DFT results

According to HISS, a near-interface N vacancy with incorporated O in the Si2N2O/Si(001) stack (0.2 Å into the Si from interface 1) (remark: one site in one model; the defect moves or rebonds away from this site; not checked against measurements) has an O binding energy at fixed charge state q = +1 (free-atom reference, positive = bound) of 8.01 eV, an O detachment energy to a free atom (electron chemical potential at the Si valence band top, positive if bound) of 8.01 eV and an E_b vs. free O atom (E_F at Si midgap, positive if bound) of 8.01 eV.
At the RPBE level, hexagonal silicon in No. 194 (hexagonal-diamond structure, in tension along [2-1-10], other stresses relaxed) shows a true stress at 15% tensile strain of 16.5 GPa, a true stress at 17.5% tensile strain of 18.0 GPa, a true stress at 20% tensile strain of 19.0 GPa, a true stress at 22.5% tensile strain of 19.3 GPa and a true stress at 25% tensile strain of 18.9 GPa.